DFT results

formula & system & functional & quadrupole coupling eQVzz/h of ⁶⁹Ga [MHz] & net spin on the atom (in its Voronoi cell) [electrons] \\
\hline
hexagonal GaN & hydrogen–lithium defect pair (H$_{i}$–Li$_{Ga}$), charge +1, spin 1, about Cs symmetry, nucleus: Ga with 4 N at 1.93 to 1.95 Å, 1.95 Å from the atom with the most spin, mean of 2 alike, the lower in isotropic coupling's size of 2 such & DD-PBE0 on HSE06 geometries & 13.0 & -0.007 \\